Calculated properties

cyclo[C(CCH$_2$)CHCHCHCH]* → cyclo[C(CCH$_2$)CCHCHCH]* + H* on Co/Si-terminated CoSi$_2$(110)
functional: rev-vdW-DF2
C-H bond length in the transition state (breaking bond): 1.67 angstrom
imaginary frequency of the transition state (magnitude, rigid slab): 745 cm⁻¹
net adsorbate charge at the transition state from Bader analysis: -1.77 e
zero-point energy correction to the forward activation energy: -0.11 eV

reaction Mo((CH3)3CN)2Cl2* → Mo(CH3C(CH2)(CH3)N)((CH3)3CN)Cl2* + H* on Mo(110) precovered with 9.1 CO per nm², slab cell with a surface area of 1.75 nm²
functional: rev-vdW-DF2
remark: the surface itself rearranges; the layer rearranges into a higher form than its reference, and a lower one may exist
C-H bond length in the transition state (breaking bond): 1.50 angstrom
imaginary frequency of the transition state (magnitude, rigid slab): 1085 cm⁻¹
net adsorbate charge at the transition state from Bader analysis: -1.44 e
zero-point energy correction to the forward activation energy: -0.18 eV

reaction Ru(Me-amd)2(CO)2* → Ru(CH3NC(CH3)NCH2)(Me-amd)(CO)2* + H* on Al-terminated RuAl(100) precovered with 4.3 C2H5 per nm², 1.61 nm² cell, Me-amd: N,N'-dimethylacetamidinate
functional: rev-vdW-DF2
C-H bond length in the transition state (breaking bond): 1.52 angstrom
imaginary frequency of the transition state (magnitude, rigid slab): 1350 cm⁻¹
net adsorbate charge at the transition state from Bader analysis: -2.41 e
zero-point energy correction to the forward activation energy: -0.18 eV

the reaction cyclo[C(CH2CH3)CH2CH2CHCH]* → EtCpH* + H* on Ir(100), EtCpH: 1-ethylcyclopentadiene
functional: rev-vdW-DF2
C-H bond length in the transition state (breaking bond): 1.41 angstrom
imaginary frequency of the transition state (magnitude, rigid slab): 651 cm⁻¹
net adsorbate charge at the transition state from Bader analysis: -0.11 e
zero-point energy correction to the forward activation energy: -0.10 eV

the reaction cyclo[C(CH3)(O)CHCHCHCH]* → cyclo[C(CH3)(O)CHCCHCH]* + H* on Rh(100)
functional: rev-vdW-DF2
C-H bond length in the transition state (breaking bond): 1.70 angstrom
imaginary frequency of the transition state (magnitude, rigid slab): 795 cm⁻¹
net adsorbate charge at the transition state from Bader analysis: -0.71 e
zero-point energy correction to the forward activation energy: -0.20 eV

the reaction Ru(Me-amd)2(CO)2* → Ru(CH3NC(CH3)NCH2)(Me-amd)(CO)2* + H* on Ru(0001) precovered with 1.3 Me-amd per nm², 1.59 nm² cell, Me-amd: N,N'-dimethylacetamidinate
functional: rev-vdW-DF2
remark: the search may have missed a lower arrangement of the layer
C-H bond length in the transition state (breaking bond): 1.45 angstrom
imaginary frequency of the transition state (magnitude, rigid slab): 857 cm⁻¹
net adsorbate charge at the transition state from Bader analysis: -1.22 e
zero-point energy correction to the forward activation energy: -0.13 eV

reaction CH* → C* + H* on Ni-terminated δ-Ni2Si(100) (axes b < a < c) precovered with 13.4 Si per nm², slab cell with a surface area of 1.05 nm²
functional: rev-vdW-DF2
C-H bond length in the transition state (breaking bond): 1.62 angstrom
imaginary frequency of the transition state (magnitude, rigid slab): 1271 cm⁻¹
net adsorbate charge at the transition state from Bader analysis: -2.34 e
zero-point energy correction to the forward activation energy: -0.14 eV

reaction Pt(MeCp)* → Pt(cyclo[C(CH2)CHCHCHCH])* + H* on Pt(111)
functional: rev-vdW-DF2
remark: the barrier may be too low, as DFT didn't follow the whole path
C-H bond length in the transition state (breaking bond): 1.84 angstrom
imaginary frequency of the transition state (magnitude, rigid slab): 110 cm⁻¹
net adsorbate charge at the transition state from Bader analysis: 0.43 e
zero-point energy correction to the forward activation energy: -0.15 eV

reaction Zr(Cp)* → Zr(cyclo[CCHCHCHCH])* + H* on Al-terminated D023-ZrAl3(110)
functional: rev-vdW-DF2
C-H bond length in the transition state (breaking bond): 1.61 angstrom
imaginary frequency of the transition state (magnitude, rigid slab): 1204 cm⁻¹
net adsorbate charge at the transition state from Bader analysis: -0.42 e
zero-point energy correction to the forward activation energy: -0.20 eV